Calculated properties

monoclinic PbSbSe2I (C2/m, No. 12), at a pressure of 3 GPa by HSE06 → longest distance from I to its first shell of neighbours 3.138 Å, change in volume -8.975 %
monoclinic TaNbI$_6$Br$_2$ (C2), +0.75% uniaxial strain along [010] by HSE06+D3 → longest distance from I to its first shell of neighbours 2.926 Å, mean transverse strain -0.050 %
orthorhombic GeH$_2$ClI (Pna2$_1$), at 6 GPa by HSE06+D3 → longest distance from I to its first shell of neighbours 2.513 Å, change in volume -32.95 %
hexaiodobenzene (C$_6$I$_6$), -2.25% biaxial strain in the (001) plane by HSE06+D3 → longest distance from I to its first shell of neighbours 2.092 Å
triclinic C$_8$H$_{20}$Cu$_2$I$_2$N$_4$S$_4$ (P-1) by r2SCAN+D3(BJ) → longest distance from I to its first shell of neighbours 2.639 Å
monoclinic C$_8$H$_8$I$_4$ (P2$_1$/c), +1% uniaxial strain along [010] by r2SCAN+D3(BJ) → longest distance from I to its first shell of neighbours 2.113 Å
triclinic NaAgI$_6$ (P-1), +1.5% biaxial strain in the (001) plane by HSE06 → longest distance from I to its first shell of neighbours 2.721 Å, strain normal to the (001) plane -1.853 %
monoclinic C5H5ClIAs (P21/m), at a pressure of 2 GPa by r2SCAN+D3(BJ) → longest distance from I to its first shell of neighbours 1.645 Å, change in volume -16.07 %
monoclinic ScOI (C2/m), -3% biaxial strain in the (100) plane by HSE06+D3 → longest distance from I to its first shell of neighbours 4.351 Å, strain normal to the (100) plane 1.481 %
triclinic C$_{14}$H$_{12}$F$_{12}$I$_2$N$_2$ (P-1) by r2SCAN+D3(BJ) → longest distance from I to its first shell of neighbours 2.170 Å
orthorhombic C$_4$H$_6$I$_2$N$_2$Zn (Cmcm), at 4 GPa by r2SCAN+D3(BJ) → longest distance from I to its first shell of neighbours 2.494 Å, change in volume -19.96 %
I2Br (C2), +0.5% uniaxial strain along [100] by r2SCAN+D3(BJ) → longest distance from I to its first shell of neighbours 2.883 Å
orthorhombic CI$_2$Se$_4$ (Pna2$_1$), at 4 GPa by HSE06+D3 → longest distance from I to its first shell of neighbours 2.801 Å, change in volume -21.25 %
monoclinic PtI$_2$Br (C2/c), -1% biaxial strain in the (001) plane by HSE06 → longest distance from I to its first shell of neighbours 3.362 Å
triclinic IAtCl$_2$ (P-1), at 1.5 GPa by HSE06+D3 → longest distance from I to its first shell of neighbours 2.531 Å, change in volume -15.61 %
Rb2MgIBr3 (Immm), at 4.5 GPa by HSE06 → longest distance from I to its first shell of neighbours 2.699 Å, change in volume -16.48 %
monoclinic Rb$_2$TeBr$_2$Cl$_2$I$_2$ (C2/m), -4.5% uniaxial strain along [010] by HSE06 → longest distance from I to its first shell of neighbours 2.922 Å, mean transverse strain 1.965 %
monoclinic K$_2$TiBr$_4$I$_2$ (C2/m), at 6 GPa by HSE06 → longest distance from I to its first shell of neighbours 2.693 Å, change in volume -23.54 %
monoclinic Cs$_2$Hg$_2$Br$_2$I$_3$Cl (Pm), -0.8% uniaxial strain along [001] by r2SCAN → longest distance from I to its first shell of neighbours 2.783 Å, mean transverse strain 0.201 %
monoclinic C$_3$H$_4$I$_2$O$_2$ (P2$_1$/c), at 1 GPa by HSE06+D3 → longest distance from I to its first shell of neighbours 2.137 Å, change in volume -9.357 %